PBEsol+DMFT run on Ag2Te3Mo3O16 [#5], neutral tellurium self-interstitial (Te_i), 24-atom cell finished: maximum long-time d-shell magnetic moment in the paramagnetic phase = 1.746 μB, largest equal-time local magnetic moment of any d shell = 2.151 μB
BLYP run on Fe2PtRe [#12] (remark: not the ground state) finished: total magnetic moment per atom = 0.42 μB/atom
DFT-PBEsol run on In5GaP4Sb2 [C222], neutral Sb-on-In antisite (site 1 of 3), 24-atom cell, from the pure elements (remark: doubtful: it relaxed to a cell whose proportions differ from the given one's by over 8%) finished: E_f = 1.57 eV
BEEF-vdW run on Ca2PdAl3 [R-3m], In substituting for Al, 1 in 12 finished: DOS near E_F (about ±0.4 eV) = 0.487 states/eV per atom